DFT results

Li8TaO6 in P-1 by HSE06 with independent particles -> HSE06 high-frequency dielectric constant in the independent-particle approximation 3.22, HSE06 absorption coefficient at 193 nm 2.43 per μm
zinc aluminum telluride (ZnAl2Te4) in Pc by HSE06 with independent particles -> HSE06 high-frequency dielectric constant in the independent-particle approximation 6.87, HSE06 absorption coefficient at 193 nm 153.84 per μm
CuAl2AsSe2 in I-4m2 by HSE06 with independent particles -> HSE06 high-frequency dielectric constant in the independent-particle approximation 6.55, HSE06 absorption coefficient at 248 nm 79.28 per μm